Task: estimate the DFT (PBEsol) result for randomly placed Ni atoms on Al sites in Ni5Al3 (space group Cmmm) (6.2 per 100 lattice sites, or 17% of the Al sites, begun with parallel moments).
Answer: mean size of an atom's magnetic moment 0.00 μB and largest size of an atom's magnetic moment 0.24 μB

Q: What does harmonic transition-state theory on RPBE//rev-vdW-DF2 give for *SiH3N(CH3)2 decomposition to *N(CH3)2 + *SiH3 over the Si-terminated (10-12) facet of NbSi2 already covered by 6.5 Br adatoms per nm² (in-plane cell area 1.53 nm²) (remark: the surface itself rearranges; may be too fast, as any rise to the separated fragments isn't counted)?
A: The log10 of the reaction probability per collision from the gas (300 °C, if the layer doesn't block it) is -33.9.

Q: What does HSE06 ΔSCF on r2SCAN+rVV10 geometries give for an F atom (in F5Mo; bonded to Mo; F-Mo 1.87 Å) of reacted MoF6 (split into F5Mo (on O) and F (on Hf)) on aminated monoclinic HfO2(001) slab with 3.8 NH2 and 3.8 OH per nm², both in bridge sites (adsorbate coverage of 0.95 per nm²) (remark: not checked against measurements; the surface is metastable, as it has a lower form; other products may be lower; less sure, as electrons probably drifted into a level that the hole pulls down)?
A: The core-level F 1s binding-energy shift (relative to F bonded to Mo in gaseous MoF6) is -4.49 eV.

Q: What does r2SCAN on r2SCAN+rVV10 geometries give for reacted EtOH (split into C2H5O (on Zr) and H (on O)) on bare monoclinic ZrO2(001) (coverage 0.93 per nm²) (remark: the surface is metastable, as it has a lower form; other products may be lower)?
A: The shift of the vacuum level by the adsorbate (relative to the adsorbate-free surface) is -0.25 eV.

Q: What does r2SCAN+rVV10 give for a C atom (in C2H5; bonded to 3 H and C) of the adsorbed product of the step GaEt3 → GaEt2* + Et* on clean (100) surface of TiN (adsorbate coverage of 0.86 per nm²) (remark: the product may have lower forms)?
A: The shortest bond length C-H is 1.09 Å, the longest bond length C-H is 1.11 Å, the bond length C-C is 1.52 Å and the height above the adsorbate-free surface's top heavy atom is 2.7 Å.

Task: estimate the hybrid DFT (HSE06) result for the polar Pca2₁ phase of HfO2 with 3.12 cat.% La and 3.12 cat.% P (unstressed, one Hf30LaPO64 special quasi-random structure, single-domain, long axis labelled 1, positive 3 along the polarization relative to the fluorite parent phase) (remark: not checked against measurements).
Answer: piezoelectric constant e33 -1.19 C/m², piezoelectric constant e31 -2.08 C/m², piezoelectric constant e32 -1.46 C/m², piezoelectric constant e15 -0.26 C/m² and piezoelectric constant e24 0.51 C/m²

Task: estimate the optB88-vdW//rev-vdW-DF2 result for Rh(100) with adsorbed BF3 (remark: the same calculation in rev-vdW-DF2 missed its lab check on binding energies).
Answer: harmonic free energy of adsorption at 10 Pa (200 °C) 0.75 eV, harmonic free energy of adsorption at 10 Pa (300 °C) 0.95 eV and harmonic free energy of adsorption at 10 Pa (400 °C) 1.15 eV

Q: What does r2SCAN+rVV10 give for a Si dangling bond (backed by three O) near the interface of SiO2 on Si(001) (model 3) (3.6 Å into the amorphous SiO2 from interface 2, total charge 0, reaction: Si-H + NH3 → Si-NH2 + H2) (remark: one path at one site in one model; not checked against measurements)?
A: The energy of the transition state relative to the neutral passivated site alone and NH3 in the gas is 1.15 eV.

Q: What does rev-vdW-DF2 give for the reaction AlH3(N(CH3)3)* → AlH2(N(CH3)3)* + H* on Al-terminated Al3Ti(110) precovered with 7.1 CH3 per nm² (in-plane cell area 1.4 nm²) (remark: this method missed its lab check on clean surfaces' barriers; the layer has a lower arrangement that the search missed; the layer rearranges into a higher form than its reference, and a lower one may exist; the search may have missed a lower arrangement of the layer; the layer is metastable)?
A: The energy of the transition state relative to the gas-phase reactant is -0.60 eV and the energy of the transition state less that on the clean surface, both relative to the gas is 0.80 eV.

Q: What does rev-vdW-DF2 give for the reaction Ir(chd)* → Ir* + chd* on Ir(100) (chd: 1,3-cyclohexadiene) (remark: the barrier may be too low, as DFT didn't follow the whole path; the saddle is mainly another motion than the bond's breaking)?
A: The Ir-C distance in the transition state (breaking bond) is 3.75 Å, the magnitude of the transition state's imaginary frequency (rigid slab) is 68 cm-1, the net Bader charge on the adsorbate in the transition state is -0.12 e and the zero-point correction to the forward barrier is -0.14 eV.

Q: What does HSEsol give for Zn on Al's site next to Zr on Al's site in alpha-Al2O3 (space group R-3c) (in its lowest form at each charge) (remark: its two charges lie on unlike sites or axes; not checked against measurements)?
A: The transition level above valence band (+1/0) is 0.56 eV, the pressure coefficient of the transition level's height above the valence band (+1/0) is 0 meV/GPa and the pressure coefficient of the transition level's depth below the conduction band (+1/0) is 50 meV/GPa.

Task: estimate the G0W0 from r2SCAN + r2SCAN relaxation energies result for Sn on S's site in Zn4SeS3 (space group P-43m) (an ordered alloy) (remark: the host's gap may be too narrow; not converged with the cell's size; not checked against measurements).
Answer: transition level above valence band (+2/+1) 0.98 eV

Task: estimate the DFT (r2SCAN) result for a Ga atom (bonded to 4 O at 1.82 to 1.87 Å) in In-Ga-Zn oxide (amorphous, 2:3:1 metal atomic ratio) (no defects, quench #4) (remark: such values missed their lab check; a learned potential made the glass).
Answer: quadrupole coupling C_Q of ⁷¹Ga 16.0 MHz and field-gradient asymmetry η 0.78

Task: estimate the optB88-vdW on rev-vdW-DF2 geometries result for an ordered monolayer of the carboxylic acid C7H6O2 (R-COOH → RCOO* + H*, R = phenyl, H* on a surface anion) on bare (10-10) surface of AlN (4.32 molecules/nm², 2 per cell) (remark: not checked against measurements).
Answer: reaction energy per molecule (from the uncoated surface and the gas, negative if favourable) -4.58 eV

Task: estimate the r2SCAN molecular dynamics result for the Si PKA in SiO2 (silicon(IV) oxide) (180-atom α-quartz-type supercell at 0 K, 46.9 eV transferred to a primary knock-on atom with 4 bonded O neighbors, impulse tilted approx. 3° from [0001] and 42° from the direction toward one of them, O atom at forward distance 4.3 Å and perpendicular distance 0.9 Å, individual trajectory).
Answer: kinetic energy of the struck atom (at 414.99 fs) 0.12 eV

Task: estimate the DFT (r2SCAN) result for an O atom (of a hydroxyl; neighbours Zn at 2.09 Å (which has 4 O), In at 2.19 Å (6 O), In at 2.34 Å (6 O); H at 0.986 Å; 0.99 Å from the defect) at interstitial H (charge +1; as a hydroxyl; nearest metals Zn at 2.4 Å, Zn at 2.4 Å, Zn at 2.6 Å, In at 2.6 Å and In at 2.9 Å) in a-InZnO (In:Zn = 1:3) (remark: not checked against measurements; a learned potential made the glass; without the cell's charged background, about 0.2 eV higher per unit of positive charge; with the core hole its sign may differ).
Answer: initial-state O 1s binding-energy shift (relative to its element's mean in the defect-free film) 1.20 eV and initial-state O 1s binding-energy shift (relative to the same atom without the defect) 1.16 eV

Q: What does r2SCAN+rVV10 give for the etch step (*Ge)2(*GeBr)GeBr + H2O(g) + H2O(g) → (*Ge)2(*GeBr)Ge(OH) + HBr(g) + H2O(g) (H2O replacing Br, with a second H2O as the proton's relay) on Ge(100)-(2×1), with one Br on each dimer atom (1.28 nm² cell) (remark: not checked against measurements)?
A: The co-adsorption energy of both molecules before reaction (negative if bound) is -1.01 eV, the reaction energy (from the separated reactants to the separated products) is 0.71 eV, the reaction energy (from the separated reactants to the adsorbed products, before desorption) is -0.10 eV and the desorption energy of both gaseous products is 0.81 eV.

Q: What does DD-PBE0 on HSE06 geometries give for the Hg_Si defect in β-trisilicon tetranitride (charge -1, spin 1/2, about Cs symmetry, nucleus: N with 2 Si at 1.68 to 1.69 Å and 1 Hg at 2.16 Å, with the most spin)?
A: The isotropic ¹⁴N hyperfine coupling a is 30.1 MHz, the axial ¹⁴N hyperfine coupling b (A∥ = a + 2b) is 24.4 MHz, the quadrupole coupling eQVzz/h of ¹⁴N is 4.83 MHz and the net spin on the atom (in its Voronoi cell) is 0.474 electrons.

Task: estimate the DFT (r2SCAN) result for Ru interstitial in a-GeSe (charge state -1, averaged over the lowest-energy site in each cell) (remark: a learned potential made the glass; charge or spin leaves the guest in some cells; an electronic state is unsure).
Answer: Bader charge of Ru -0.08 e and net spin moment 1 μB

Task: estimate the DD-r2SCAN result for the Fe_Ti defect in anatase titanium(IV) oxide (total spin moment of 4 μB in the 0 charge state and 5 μB in the -1 charge state) (remark: such values missed their lab check).
Answer: vertical emission energy if radiative (electron capture at charge 0) 1.55 eV and vertical photoionization energy (electron release from charge -1) 3.80 eV

Task: estimate the r2SCAN-D4/SMD//B3LYP-D4 result for the aqueous cleavage of the Ge-Si bond of GeH-Si at a corner of a ten-atom cage cut from silicon and capped with H, as on a (111) face, with Si elsewhere (a cluster model of SiGe) by OH⁻ (3 further explicit waters, etchant at 1 mol/L, direct path with no adduct) (remark: this method missed its lab check; ωB97M-V's barriers for Ge and SiGe are far above those from measured etch rates).
Answer: log10 of the Eyring rate per bond in s⁻¹ (25 °C, 1 mol/L of etchant) -8.1

Q: What does ωB97M-V/SMD//B3LYP-D4 give for the second transition state of Si-O bond breaking during aqueous etching of SiO2 with H3PO4 (modeled by the SiF3-OSi(OH)3 cluster) (4 further explicit waters, etchant at 1 mol/L, associative path; at this point: Si-O forms)?
A: The Si-O Wiberg bond order (bond to the leaving group) is 0.63, the intrinsic atomic orbital charge on the central Si is 2.00 e, the intrinsic atomic orbital charge on the leaving O is -1.01 e and the Si-O Wiberg bond order (forming bond) is 0.06.

Task: estimate the rev-vdW-DF2 result for the band of the skeletal bend at B bonded to two F and Mo (the higher in wavenumber of 2 such; one mode per cell) at the reacting site before the step F* + BF2* → BF3 (earlier: BF3 dissociates at its bond to F) on Mo(110) with no preadsorbed species (in-plane cell area of 1.1 nm²) (remark: such values missed their lab check in r2SCAN+rVV10).
Answer: harmonic wavenumber 529 cm-1

Task: estimate the r2SCAN+rVV10 result for the band of the skeletal bend at N bonded to two C and two Ru (mixed with the Hf-N stretch of N bonded to two C and Hf; motion of the slab's own bonds; the lower in wavenumber of 2 such; one mode per cell) at the reacting site after the step Hf(NMe2)4 → Hf(NMe2)3* + NMe2* on Ru(0001), with a quarter layer of O in hcp hollows (2×2) (1.0 nm² cell) (remark: such values missed their lab check in r2SCAN+rVV10; the product may have lower forms).
Answer: harmonic wavenumber 310 cm-1 and harmonic wavenumber with D in place of H 277 cm-1